First-principles data

According to r²SCAN, FeIr₂Rh (I-4m2) has a mean density of states in a window of roughly ±0.2 eV centred on E_F of 0.704 states/eV per atom, an average v_F of 3.998 10⁵ m/s, a spin polarisation in the vicinity of the Fermi level of 6.51 % and a largest atomic spin magnetic moment of 3.260 μB. At the revTPSS level, SrMoPO2 (P4/mmm) (at 12 GPa) shows a mean density of states in a window of roughly ±0.2 eV centred on E_F of 0.298 states/eV per atom. According to HSE06+D3(BJ), NbSn₂S₆ (C2/m) (+3% uniaxial deformation along [001], cell otherwise fixed) has a mean density of states in a window of roughly ±0.2 eV centred on E_F of 0.110 states/eV per atom. At the r2SCAN+SOC level, ReZrSe₄ (Cmmm) shows a mean density of states in a window of roughly ±0.2 eV centred on E_F of 0.521 states/eV per atom, a largest atomic spin magnetic moment of 1.409 μB and a largest single-atom μ_orb (magnitude) of 0.007 μB.